Within HSE06 on r²SCAN geometries, an In atom (neighbours O at 2.09, 2.10, 2.23 and 2.31 Å; nearest metal In at 3.10 Å; 1.72 Å from the defect) with the most spin in its sphere at an O vacancy holding one H (charge 0; as H on metal; the missing O was bonded to 2 In and 1 Ga; nearest metals In at 1.7 Å, In at 2.1 Å, Ga at 2.9 Å, Zn at 3.0 Å and Ga at 3.1 Å) in amorphous InGaZnO4 of low density (5.53 g/cm³) (remark: a learned potential made the glass; it may ionize in a larger cell; this form is never the stable one in HSE06) is found to have an integrated s spin density within the atom's PAW sphere of 0.165 electrons, a p component of the local spin magnetization in the PAW sphere of 0.088 electrons and a net spin of d character in the atom's projector augmented-wave sphere of 0.008 electrons.